Simulation summary

compound  space group  method  remark  result
boron-doped silicon with a dopant concentration of 10^20 cm⁻³, grown at 1200 °C under a hydrogen partial pressure of 10^−4 bar  -  HSE (25% exact exchange in Si, 33% in Ge)  -  acceptor level measured from the valence-band edge 0.0283 eV
Al4SmSr  F-43m  DFT (r2SCAN)  4f moments left out  magnetization M 0.00 μ_B/atom
(001) ThNBr surface  P4/nmm  r2SCAN+rVV10  -  E_surf 0.23 J m⁻²
(100) TlKF2 surface  P21/c  r2SCAN+rVV10  -  E_surf 0.23 J m⁻²